## pristine p(2×2)-reconstructed Ge(100) with buckled dimers, surface Ge atom (bonded to 3 Ge, and to N of the adsorbate; 0.5 Å below the adsorbate-free surface's top heavy atom) beside the adsorbed product of the step NH3 → NH2* + H* (NH3 dissociates at a bond to H), at a coverage of 0.78/nm²
r2SCAN on r2SCAN+rVV10 geometries results
remark: the product may have lower forms
net Bader charge of the germanium atom in the ground state: 0.57 e
Bader charge on core-ionised Ge, counting the hole's positive charge: 0.32 e